r2SCAN predicts that the recoil ejection of O from the surface of Si0.5Ge0.5(100)-(2×1), with one H on each dimer atom, then modified (added O: 3.3 per nm²) (kick along the outward normal to the O atom, which has 2 O-Si bonds to the surface and lies 1.36 Å below the highest atom, 1.22 nm² cell at 0 K) (remark: Bader's method divides the host's own bonds unreliably) has a mean Bader charge of the Si bonded to it (before the kick) of 2.48 e.